DFT results

- CO adsorbed on H-terminated Ge(100)-(2×1) with one H per dimer atom, not dissociated, surface concentration 0.78E14 cm-2: RPBE-D3//r2SCAN+rVV10 (remark: not checked against measurements) adsorption energy (negative if bound) -0.14 eV
- HfCp(NMe2)3 adsorbed on α-cristobalite SiO2(101) with 4.9 single silanols per nm², not dissociated, surface concentration 0.61E14 cm-2: RPBE-D3//r2SCAN+rVV10 (remark: the same calculation in r2SCAN+rVV10 missed its lab check) adsorption energy (negative if bound) -1.01 eV
- PH₃ on clean Ru(0001), not dissociated, surface concentration 0.99E14 cm-2: RPA@PBEsol//r2SCAN+rVV10 (remark: not checked against measurements; at best metastable, as a reacted form is lower in r2SCAN+rVV10) adsorption energy (negative if bound) -1.55 eV
- CH₃NH₂ adsorbed on the Mo(111) surface: r2SCAN+rVV10//rev-vdW-DF2 (remark: the same calculation in rev-vdW-DF2 missed its lab check) adsorption energy (negative if bound) -1.38 eV, formation energy (against CH4(g), NH3(g) and H2(g)) -0.23 eV
- TaCl5 adsorbed on bare α-Al2O3(0001), coverage 0.73 per nm², intact: r2SCAN+rVV10 (remark: not checked against measurements) adsorption energy (negative if bound) -2.98 eV
- BF₃ adsorbed on H-terminated Si(110), with one H on each top Si atom, not dissociated, surface concentration 0.80E14 cm-2: rev-vdW-DF2//r2SCAN+rVV10 (remark: not checked against measurements) adsorption energy (negative if bound) -0.16 eV
- SiHMe3 adsorbed on amorphous InGaZnO4 with 6.9 OH per nm², not dissociated, surface concentration 0.86E14 cm-2: r2SCAN+rVV10 (remark: not checked against measurements; one small patch, and a learned potential made the glass; the surface is metastable, as it has a lower form) adsorption energy (negative if bound) -0.59 eV
- monatomic chlorine adsorbed on the (111) facet of NiSi terminated by both Ni and Si after uptake of 10.4 oxygen adatoms per square nanometer, surface cell area 1.16 nm²: r2SCAN+rVV10//rev-vdW-DF2 (remark: the same calculation in rev-vdW-DF2 missed its lab check on clean surfaces; the surface itself rearranges; the layer rearranges into a lower form than its reference; an adsorbed state may be short-lived; the layer has a lower arrangement that the search missed; the search may have missed a lower arrangement of the layer; may include a further rebuilding of the surface) adsorption energy (negative if bound) -3.66 eV, change in adsorption energy from the clean surface (positive if weaker) 0.32 eV
- AlMe2(OiPr) adsorbed on hydroxylated monoclinic HfO2(-111), with 2.3 terminal OH, 2.3 bridging OH and 2.3 H2O per nm², coverage 0.76 per nm², intact: r2SCAN+rVV10 in VASP (remark: not checked against measurements; counts from the monomer, though the vapour can be largely dimers) adsorption energy (negative if bound) -2.38 eV
- AlEt3 adsorbed on β-Si3N4(0001) with 6.0 OH and 6.0 NH per nm², not dissociated, surface concentration 0.67E14 cm-2: ωB97M-V//r2SCAN+rVV10 (remark: not checked against measurements; counts from the monomer, though the vapour can be largely dimers; the surface is metastable, as it has a lower form) adsorption energy (negative if bound) -1.32 eV
- NO on fluorinated rutile TiO₂(110) (5.2 terminal F and 5.2 bridging F per nm²), not dissociated, surface concentration 0.87E14 cm-2: rev-vdW-DF2//r2SCAN+rVV10 (remark: not checked against measurements; the gap nearly closes, so it's sensitive to the cell and method; depends on the slab's thickness; the surface is metastable, as it has a lower form) adsorption energy (negative if bound) -0.52 eV
- Ru(EtCp)2 adsorbed on Ir(111), with a quarter layer of O in fcc hollows (2×2), coverage 0.98 per nm², intact: rev-vdW-DF2 (remark: not checked against measurements; partly dissociated, with a bond stretched by over 18%) adsorption energy (negative if bound) -1.37 eV
- TaF₅ on clean Rh(111), not dissociated, surface concentration 1.01E14 cm-2: r2SCAN+rVV10 (remark: this method missed its lab check; counts from the monomer, though the vapour can be largely dimers) adsorption energy (negative if bound) -1.17 eV
- H2O adsorbed on fluorinated monoclinic ZrO2(-111), with 18.0 F per nm², coverage 0.75 per nm², intact: r2SCAN+rVV10 in VASP (remark: not checked against measurements; the surface is metastable, as it has a lower form; a bond of the surface opens) adsorption energy (negative if bound) -1.12 eV
- H₂ adsorbed on the Cu(111) surface: optB88-vdW//rev-vdW-DF2 (remark: the same calculation in rev-vdW-DF2 missed its lab check) adsorption energy (negative if bound) -0.05 eV
- Al(CH3)3 adsorbed on Al-terminated RuAl(100) precovered with 1.2 (EtCp) per nm², surface cell area 1.61 nm²: optB88-vdW//rev-vdW-DF2 (remark: the same calculation in rev-vdW-DF2 missed its lab check on clean surfaces; the search may have missed a lower arrangement of the layer) adsorption energy (negative if bound) -1.48 eV
- SiCl₃OCH₃(ads) on TaSi₂(101̄2) with Si termination: rev-vdW-DF2 (remark: this method missed its lab check) adsorption energy (negative if bound) -0.52 eV, formation energy (against CH4(g), H2O(g), SiH4(g), HCl(g) and H2(g)) -2.72 eV